First-principles data

At the DFT (r2SCAN) level, IrRh$_2$ in No. 164 shows a field gradient Vzz (Rh) of -0.39 ×10²¹ V/m², a field gradient Vzz (Ir) of 4.23 ×10²¹ V/m², a field gradient's asymmetry (Ir) of 0.00, a quadrupole coupling size (Ir) of 83.5 MHz and a highest NQR line (Ir) of 41.8 MHz. At the DFT (r2SCAN) level, Au$_6$Pd$_{12}$Sb in No. 148 shows a field gradient Vzz (Au) of -0.90 ×10²¹ V/m², a field gradient's asymmetry (Au) of 0.47, a quadrupole coupling size (Au) of 11.9 MHz and a highest NQR line (Au) of 6.18 MHz. At the DFT (r2SCAN) level, AgLi$_6$N$_6$U$_2$ in No. 163 shows a field gradient Vzz (N) of 1.80 ×10²¹ V/m², a field gradient's asymmetry (N) of 0.80, a quadrupole coupling size (N) of 0.887 MHz and a highest NQR line (N) of 0.843 MHz. At the DFT (r2SCAN) level, Al$_{11}$AuMg$_{17}$ in No. 8 shows a field gradient Vzz (Au) of 3.94 ×10²¹ V/m², a field gradient's asymmetry (Au) of 0.46, a quadrupole coupling size (Au) of 52.1 MHz and a highest NQR line (Au) of 26.9 MHz. According to DFT (r2SCAN), AgAuCuMg in No. 129 has a field gradient Vzz (Au) of -10.2 ×10²¹ V/m² and a field gradient's asymmetry (Au) of 0.00. At the DFT (r2SCAN) level, CaMgAu2Ga2 in P-3m1 shows a field gradient Vzz (Au) of 20.5 ×10²¹ V/m², a field gradient's asymmetry (Au) of 0.00, a quadrupole coupling size (Au) of 271 MHz and a highest NQR line (Au) of 135 MHz. At the r2SCAN+rVV10 level, SnIr2Te6 in C2/m shows a field gradient Vzz (Ir) of -11.7 ×10²¹ V/m², a field gradient's asymmetry (Ir) of 0.85, a quadrupole coupling size (Ir) of 230 MHz and a highest NQR line (Ir) of 128 MHz. At the DFT (r2SCAN) level, Ga$_2$Ir$_2$RhSnY$_3$ in No. 38 shows a field gradient Vzz (Ir) of 32.5 ×10²¹ V/m², a field gradient's asymmetry (Ir) of 0.19, a quadrupole coupling size (Ir) of 641 MHz and a highest NQR line (Ir) of 322 MHz. According to r2SCAN+rVV10, Au$_2$Br$_6$Cu in No. 14 has a field gradient Vzz (Au) of 7.30 ×10²¹ V/m² and a field gradient's asymmetry (Au) of 0.20. According to DFT (r2SCAN), Sc5Pt in C2/m has a field gradient Vzz (Pt) of -16.2 ×10²¹ V/m² and a field gradient's asymmetry (Pt) of 0.54. According to DFT (r2SCAN), CInIrLa$_2$ in No. 123 has a field gradient Vzz (Ir) of -69.1 ×10²¹ V/m² and a field gradient's asymmetry (Ir) of 0.00. According to r2SCAN+rVV10, HgLuRbTe$_3$ in No. 63 has a field gradient Vzz (Hg) of -12.6 ×10²¹ V/m², a field gradient's asymmetry (Hg) of 0.75, a quadrupole coupling size (Hg) of 118 MHz and a highest NQR line (Hg) of 64.5 MHz. At the r2SCAN+rVV10 level, Br$_4$Os in No. 61 shows a field gradient Vzz (Os) of 26.1 ×10²¹ V/m², a field gradient's asymmetry (Os) of 0.44, a quadrupole coupling size (Os) of 543 MHz and a highest NQR line (Os) of 280 MHz. At the r2SCAN+rVV10 level, PdPtAuTe4 in Imma shows a field gradient Vzz (Au) of 1.63 ×10²¹ V/m², a field gradient's asymmetry (Au) of 0.65, a quadrupole coupling size (Au) of 21.5 MHz and a highest NQR line (Au) of 11.5 MHz. According to r2SCAN+rVV10, HgC2NH2I2 in P-1 has a field gradient Vzz (Hg) of -42.7 ×10²¹ V/m², a field gradient's asymmetry (Hg) of 0.68, a quadrupole coupling size (Hg) of 399 MHz and a highest NQR line (Hg) of 215 MHz. According to r2SCAN+rVV10, C11H20AuClN2 in C2/c has a field gradient Vzz (Au) of -66.7 ×10²¹ V/m² and a field gradient's asymmetry (Au) of 0.08.